At the PBEsol on HSE06 geometries level, S(As)–H(i) in gallium arsenide (GaAs) (charge +1, spin 1/2, about C3v symmetry, nucleus: S with 1 H at 1.60 Å and 3 Ga at 2.45 Å, part of the defect and with the most spin) (remark: this charge is never the stable one) shows a quadrupole coupling eQVzz/h of ³³S of -3.38 MHz and a net spin on the atom (in its Voronoi cell) of 0.279 electrons.

At the DD-PBE0 on HSE06 geometries level, S on O's site in beta-Ga2O3 [C2/m] (charge +3, spin 1/2, on the O site with 3 Ga at a mean 1.91 Å, about C1 symmetry, nucleus: S with 1 O at 1.58 Å and 2 Ga at 2.36 to 2.51 Å, part of the defect and with the most spin) (remark: this charge is never the stable one) shows a quadrupole coupling eQVzz/h of ³³S of 43.6 MHz and a net spin on the atom (in its Voronoi cell) of 0.597 electrons.